Computed values

1. chalcopyrite magnesium silicon arsenide (110), 8.4 Å slab: r2SCAN meta-GGA specific surface energy 0.7 J/m^2
2. Mo3W (0001) [R-3m], 4.5 Å slab: DFT (PBE) (remark: doubtful: it includes the strain energy of another functional's geometry) specific surface energy 3.1 J/m^2
3. Cr2AsSb (100) [Pmn21], 7.3 Å slab: DFT-LDA (remark: doubtful: it includes the strain energy of another functional's geometry) specific surface energy 1.4 J/m^2
4. TaWO4 [Cmmm], (010) surface, 10.7 Å film: DFT (PBEsol) (remark: doubtful: it includes the strain energy of another functional's geometry) specific surface energy 1.5 J/m^2
5. α-cristobalite germanium(IV) oxide (001) [P41212], 5.5 Å slab: DFT (PBEsol) (remark: doubtful: it includes the strain energy of another functional's geometry) specific surface energy 1.6 J/m^2
6. B20 GaPt (001), 7.5 Å slab: r2SCAN meta-GGA specific surface energy 1.1 J/m^2
7. B2 FeTi (110), 8.2 Å slab: WC (remark: doubtful: it includes the strain energy of another functional's geometry) specific surface energy 2.8 J/m^2
8. α-quartz SiO2 [P3121], (0001) surface, 11.0 Å film: Vashishta (force field) specific surface energy 0.3 J/m^2 [measured: SiO2 (quartz, P3121): mean surface energy = 0.78 J/m² (powder)]